{"formula": "cubic ScPd3(110) on top of cubic ZnAl2O4(110)", "xc": "r²SCAN+rVV10", "shortest interatomic distance across the interface [angstrom]": 1.99, "interface dipole [eV]": -0.863}
{"formula": "cubic TiN(100) on top of monoclinic AlGa3N4(010) [wurtzite (11-20)]", "xc": "r²SCAN+rVV10", "shortest interatomic distance across the interface [angstrom]": 2.00, "interface dipole [eV]": -1.18}
{"formula": "cubic GaSb(100) on top of orthorhombic Sr2In2O5(100)", "xc": "r²SCAN+rVV10", "shortest interatomic distance across the interface [angstrom]": 1.81, "interface dipole [eV]": 0.370}
{"formula": "Pm-3m LaZn(111) on Fm-3m CaF2(111), fit 3", "xc": "r²SCAN+rVV10", "shortest interatomic distance across the interface [angstrom]": 2.39, "interface dipole [eV]": 1.19}
{"formula": "P213 CoSi(111) on Pnma BaI2(001)", "xc": "r²SCAN+rVV10", "shortest interatomic distance across the interface [angstrom]": 2.53, "interface dipole [eV]": 1.52}
{"formula": "bcc Mo(110) on top of zircon-type ZrSiO4(100), fit 4", "xc": "r²SCAN+rVV10", "shortest interatomic distance across the interface [angstrom]": 2.04, "interface dipole [eV]": 0.495}
{"formula": "hexagonal C(0001) on top of rhombohedral ZnPtF6(12-32)", "xc": "r²SCAN+rVV10", "shortest interatomic distance across the interface [angstrom]": 2.75, "interface dipole [eV]": -2.45}
{"formula": "cubic ZrN(100) on top of cubic SrTe(100)", "xc": "r²SCAN+rVV10", "shortest interatomic distance across the interface [angstrom]": 3.30, "interface dipole [eV]": -0.253}
{"formula": "cubic TiN(100) on top of rock-salt MgO(100)", "xc": "r²SCAN+rVV10", "shortest interatomic distance across the interface [angstrom]": 2.14, "interface dipole [eV]": 1.14}
{"formula": "tetragonal Ni3P(110) on top of rhombohedral GeSb2Te4(0001)", "xc": "r²SCAN+rVV10", "shortest interatomic distance across the interface [angstrom]": 2.52, "interface dipole [eV]": 0.419}
{"formula": "cubic NiAl(110) on top of trigonal GaAsO4(01-12)", "xc": "r²SCAN+rVV10", "shortest interatomic distance across the interface [angstrom]": 1.82}
{"formula": "α-Al(100) on top of tetragonal Ba2SnO4(001)", "xc": "r²SCAN+rVV10", "shortest interatomic distance across the interface [angstrom]": 1.80, "interface dipole [eV]": 2.93}
{"formula": "P63/mmc Ti(10-11) on C2/m Lu2Si2O7(010), fit 4", "xc": "r²SCAN+rVV10", "shortest interatomic distance across the interface [angstrom]": 2.01, "interface dipole [eV]": 2.40}
{"formula": "hexagonal Tc(0001) on top of orthorhombic Ag2SO4(001)", "xc": "r²SCAN+rVV10", "shortest interatomic distance across the interface [angstrom]": 2.14, "interface dipole [eV]": -0.666}
{"formula": "P42/mnm IrO2(100) on Cmcm CaSO4(100)", "xc": "r²SCAN+rVV10", "shortest interatomic distance across the interface [angstrom]": 2.16, "interface dipole [eV]": 0.556}
{"formula": "Fm-3m Al(111) on P4/mbm KAlF4(102), fit 3", "xc": "r²SCAN+rVV10", "shortest interatomic distance across the interface [angstrom]": 1.99, "interface dipole [eV]": 1.45}